Calculated properties

PBE+U gives orthorhombic MgCrBO4 [Ccc2] a magnetic moment of 0.00 μB per atom.
DFT (PBE) gives monoclinic Ni5Au2 [C2/m] (ε_biax = -1% in the (001) plane) a magnetic moment of 0.38 μB per atom.
DFT (PBE) gives ScAu2NiO4 [P-3m1] (remark: not the ground state) a magnetic moment of 0.12 μB per atom.
DFT (r2SCAN) predicts that a 2D sheet of cupric chloride (CuCl2) (remark: doubtful) has a magnetic moment of 0.33 μB per atom.
rev-vdW-DF2 predicts that hexagonal Ni2PBr [P-6m2] has a magnetic moment of 0.18 μB per atom.
DFT (PBEsol) gives γ′-Fe4C [Pm-3m] (+2.4% uniaxial strain along [110]) a magnetic moment of 1.60 μB per atom.
DFT (PBEsol) gives tetragonal Mn3FeNi12 [P4/mmm] a magnetic moment of 1.13 μB per atom.
DFT (r2SCAN) predicts that PbSrFeBiO6 [F-43m] (at 9 GPa) (remark: not the ground state) has a magnetic moment of 0.49 μB per atom.
DFT (PBE) predicts that cubic Ni20Sn3C6 [Fm-3m] has a magnetic moment of 0.00 μB per atom.
PBE+D3(BJ) predicts that rhombohedral MnBi2Se2Te2 [R3m] (+2% biaxial (0001) strain at constant perpendicular cell length) has a magnetic moment of 0.71 μB per atom.
TPSS predicts that tetragonal chromium monocarbide (CrC) [I4/mmm] (using the CrN cell parameters) has a magnetic moment of 0.00 μB per atom.
DFT (PBE) predicts that orthorhombic Mn2Co2N [Cmmm] (+1.5% [100] uniaxial strain, lateral dimensions fixed) has a magnetic moment of 1.42 μB per atom.
DFT (LDA) gives Ag2GaVTe4 [I-4] a magnetic moment of 0.25 μB per atom.
PBE+U gives Eu2PbBi2 [Ibam] a magnetic moment of 0.00 μB per atom.
revPBE predicts that Mn2FeTe3 [R-3c] (at 4 GPa) has a magnetic moment of 0.97 μB per atom.
DFT (LDA) predicts that FePdB [Ima2] has a magnetic moment of 0.77 μB per atom.
DFT (r2SCAN) gives triclinic H12CuGeN2O6 [P-1] (using the H12CuSnN2O6 cell parameters) a magnetic moment of 0.05 μB per atom.
In the lab, PtFe3 (Cu3Au type, Pm-3m) shows a saturation moment per atom of 2.24 μB (0 K, ordered state). optB88-vdW predicts that monoclinic PtFe3 [P2/m] has a magnetic moment of 2.15 μB per atom.
DFT (LDA) predicts that spinel MnRh2O4 has a magnetic moment of 0.00 μB per atom.
WC predicts that monoclinic Co6Pd [C2/m] (ε_biax = -1% in the (100) plane) has a magnetic moment of 1.47 μB per atom.
PBE+U predicts that tetragonal Sr2IrCrO6 [P4/mmm] has a magnetic moment of 0.00 μB per atom.
DFT (PBEsol) predicts that Mn2CoNi [Fm-3m] (at 6 GPa) has a magnetic moment of 2.23 μB per atom.
DFT (LDA) gives Mn2TlS2 [I4/mmm] a magnetic moment of 0.18 μB per atom.
DFT (PBEsol) predicts that MnZnAl4Te8 [C2] has a magnetic moment of 0.36 μB per atom.
WC predicts that orthorhombic Fe2Pt3Ni3 [Cmmm] has a magnetic moment of 1.20 μB per atom.
PBE+U predicts that rhombohedral CaTa2V2O11 [R-3m] has a magnetic moment of 0.00 μB per atom.
PW91 gives trigonal MgCdMnO3 [P3m1] a magnetic moment of 0.82 μB per atom.
PBE+U predicts that monoclinic Rb4Fe2O5 [C2/c] has a magnetic moment of 0.00 μB per atom.
DFT (PBE) predicts that WVS4 [P-6m2] (-0.5% uniaxial strain along [1-100]) has a magnetic moment of 0.13 μB per atom.
As measured, unstrained Fe4N (Pm-3m) has a saturation moment per atom of 1.77 μB. DFT (PBE) predicts that cubic tetrairon nitride (Fe4N) [Pm-3m] (using the V4N cell parameters) has a magnetic moment of 2.12 μB per atom.
DFT (r2SCAN) predicts that rhombohedral CoNi2Cu2 [R3m] (ε_biax = -1.5% in the (0001) plane) has a magnetic moment of 0.57 μB per atom.
DFT (r2SCAN) gives monoclinic BaSr2V2O6 [C2/m] a magnetic moment of 0.35 μB per atom.